First-principles data

With transition-state theory on optB88-vdW//r2SCAN+rVV10 (no better than guessing on published processes), we obtain for the initial uptake of MoCl5 after the inhibitor benzaldehyde (100 Pa; a full layer wherever it stays) on clean Mo(110) vs. amorphous SiO2 with 4.1 OH/nm² (at 10 Pa precursor) (remark: r2SCAN+rVV10 missed its lab check on sticking probabilities; first steps on ideal surfaces, not a film's selectivity; one patch of a glass that a learned potential made; the slab has a lower form; this approach missed its lab check on selectivity; uptake on Mo(110) may be too high; uptake on SiO2 may be too low) a log10 of the uptake selectivity for Mo(110) over SiO2 (ratio of rates) at 250 °C of 0.0, a log10 of the uptake selectivity for Mo(110) over SiO2 (ratio of rates) at 400 °C of 0.4 and a log10 of the uptake selectivity for Mo(110) over SiO2 (ratio of rates) at 550 °C of 1.0.